formula & symmetry & case & method & remark & result \\
\hline
rhombohedral perovskite NbKO₃ & - & Se-for-O substitution (Se(O)), 1 in 21 & DFT (r2SCAN) & - & lattice constant c 7.261 Å; mean distance from the doped site to its 2 nearest neighbours 2.614 Å; change in volume per atom 10.48 % \\
Zn₂Si₂As₃Sb & C2, #5 & Ge-for-Sb substitution (Ge(Sb)), 1 in 4 & PET-OMat-S (machine-learned potential) & - & substitution energy 0.31 eV \\
Sn₅Ge₂Si₅ & P1, #1 & Pb-for-Sn substitution (Pb(Sn)) (site 1 of 5), 1 in 10 & hybrid DFT (HSE06) & - & computed gap between filled and empty levels 0.000 eV \\
intermetallic SrLa₂Cu₆ & - & (10-10) thin film, about 13 Å thick ({11-20} on the underlying hexagonal axes), with Ni for the outermost Cu & HISS & - & density of states within about 0.2 eV of the Fermi level 0.302 states/eV per atom \\
intermetallic ScPtGa & P31m, #157 & Cd-for-Ga substitution (Cd(Ga)), 1 in 9 & DFT (r2SCAN) & - & lattice constant a 7.230 Å; lattice constant c 3.482 Å; mean distance from the doped site to its 10 nearest neighbours 2.960 Å; change in volume per atom 1.230 % \\
ferroelectric NbLiO₃ & - & Lu-for-Nb substitution (Lu(Nb)), 1 in 8 & r2SCAN+rVV10 & - & net spin moment of the cell 2 μB; largest spin moment on one atom 0.735 μB \\
Ru2CoNi3 & P3m1 & (11-20) surface, 7.8 Å film & hybrid DFT (HSE06) & - & computed band gap 0.00 eV \\
intermetallic HfTi₂Ga₂ (100) & P4/mbm, #127 & 14.4 Å film & HISS & doubtful: it includes the strain energy of another functional's geometry & surface energy 2.27 J/m² \\
FeNi7 & P4/mmm & neutral Ni vacancy (site 2 of 3), 32-atom cell & DFT (r2SCAN) & - & mean outward shift of the defect site's first shell of neighbours -0.023 Å; largest shift of a host atom 0.071 Å \\
CsGeBiBr₆ (11-20) & P312, #149 & 14.5 Å film & WC & doubtful: it includes the strain energy of another functional's geometry & surface energy 0.17 J/m² \\
calcium copper arsenide (CaCuAs) & P-62m, #189 & (10-10) surface plane, 11.7 Å film & r2SCAN+D4 & - & ionization potential 2.35 eV \\
In2HfCl2Br4 & C2/m & - & hybrid DFT (HSE06) & - & computed smallest direct gap 3.823 eV \\